{"formula": "InScZnO4", "sg": "R3m, no. 160", "case": "-1% isotropic strain within the (0001) plane", "xc": "LDA", "lattice parameter a [Å]": 3.337, "cell length c [Å]": 26.33, "crystallographic density Dx [g/cm^3]": 5.673, "⟨dNN⟩ [Å]": 2.001, "shortest Sc–neighbor distance in the first coordination shell [Å]": 1.927, "d_max from Sc to its first coordination shell [Å]": 2.119}
{"formula": "ScAl2GaO6", "sg": "R3", "xc": "r2SCAN", "lattice parameter a [Å]": 4.953, "cell length c [Å]": 13.52, "crystallographic density Dx [g/cm^3]": 4.591, "⟨dNN⟩ [Å]": 1.898, "shortest Al–neighbor distance in the first coordination shell [Å]": 1.858, "d_max from Al to its first coordination shell [Å]": 1.983}
{"formula": "NaAlO2", "sg": "R3m", "case": "at 4.5 GPa", "xc": "PBE", "lattice parameter a [Å]": 2.878, "cell length c [Å]": 17.24, "crystallographic density Dx [g/cm^3]": 3.302, "⟨dNN⟩ [Å]": 1.983, "d_avg (Na site to first-shell neighbours) [Å]": 2.139, "measured": "NaAlO2 (β, Pna21) at ambient pressure: density 2.693 g/cm³"}
{"formula": "Ge2Si", "sg": "C2/m", "case": "+0.5% biaxial strain in the (010) plane", "xc": "PBEsol", "lattice parameter a [Å]": 17.32, "b-axis length [Å]": 3.952, "cell length c [Å]": 7.962, "crystallographic density Dx [g/cm^3]": 4.341, "⟨dNN⟩ [Å]": 2.408, "shortest Si–neighbor distance in the first coordination shell [Å]": 2.365}
{"formula": "GaAlO3", "sg": "Cm, no. 8", "case": "+2% [010] uniaxial strain", "xc": "PBE", "lattice parameter a [Å]": 12.10, "b-axis length [Å]": 3.072, "cell length c [Å]": 5.777, "crystallographic density Dx [g/cm^3]": 4.611, "⟨dNN⟩ [Å]": 1.845, "shortest O–neighbor distance in the first coordination shell [Å]": 1.790}
{"formula": "Pr4Mn3B6", "sg": "R-3m, no. 166", "xc": "PBE", "lattice parameter a [Å]": 5.451, "cell length c [Å]": 23.48}
{"formula": "TaNb2N3", "sg": "Amm2", "case": "+1.5% uniaxial strain along [010]", "xc": "PBEsol", "lattice parameter a [Å]": 2.857, "b-axis length [Å]": 2.975, "cell length c [Å]": 15.15, "crystallographic density Dx [g/cm^3]": 10.54, "⟨dNN⟩ [Å]": 2.210, "shortest N–neighbor distance in the first coordination shell [Å]": 2.196}
{"formula": "CoGeSb", "sg": "Pbca, no. 61", "xc": "PBE", "lattice parameter a [Å]": 6.076, "b-axis length [Å]": 6.290, "cell length c [Å]": 11.25}
{"formula": "HfZr3O8", "sg": "P-4m2", "xc": "PBE", "lattice parameter a [Å]": 3.614, "cell length c [Å]": 10.54, "crystallographic density Dx [g/cm^3]": 7.001, "⟨dNN⟩ [Å]": 2.076}
{"formula": "MnNBr", "sg": "P-6m2", "case": "at 4 GPa", "xc": "rVV10", "remark": "not the ground state", "lattice parameter a [Å]": 3.475, "cell length c [Å]": 9.928, "crystallographic density Dx [g/cm^3]": 4.763, "⟨dNN⟩ [Å]": 2.109, "shortest Mn–neighbor distance in the first coordination shell [Å]": 2.110, "d_max from Mn to its first coordination shell [Å]": 2.645}
{"formula": "Fe2ScIn3S8", "sg": "R-3m, no. 166", "case": "-0.75% isotropic strain within the (0001) plane", "xc": "PBE", "lattice parameter a [Å]": 7.494, "cell length c [Å]": 18.37, "crystallographic density Dx [g/cm^3]": 4.223, "⟨dNN⟩ [Å]": 2.408, "shortest S–neighbor distance in the first coordination shell [Å]": 2.321, "d_max from S to its first coordination shell [Å]": 2.658}
{"formula": "TiP-type ZrAs", "sg": "P63/mmc", "xc": "PBEsol", "lattice parameter a [Å]": 3.785, "cell length c [Å]": 12.84, "crystallographic density Dx [g/cm^3]": 6.926, "⟨dNN⟩ [Å]": 2.680, "minimum distance from Zr to any other atom [Å]": 2.648, "measured": "a = 3.8, c = 12.87 Å (hexagonal)"}